Calculated properties

LAK on r²SCAN geometries predicts that a Ga atom (bonded to 5 O; 2.91 Å from the defect) at an O vacancy holding two H (charge +2; as one H on metal and a hydroxyl; the missing O was bonded to 2 In and 1 Zn; nearest metals In at 2.0 Å, In at 2.3 Å, Zn at 2.7 Å, Ga at 3.4 Å and Ga at 3.6 Å) in amorphous InGaZnO4 (remark: such values missed their lab check; a learned potential made the glass; the structure isn't a minimum in HSE06) has a quadrupole coupling C_Q of ⁷¹Ga of 7.6 MHz. HSE06 on r²SCAN geometries gives a Ga atom (bonded to 5 O at 1.87 to 2.09 Å) in amorphous indium gallium zinc oxide with an atomic ratio of In:Ga:Zn = 2:2:1 (defect-free, quenched sample 7) (remark: such values missed their lab check; a learned potential made the glass) a quadrupole coupling C_Q of ⁷¹Ga of -22.1 MHz.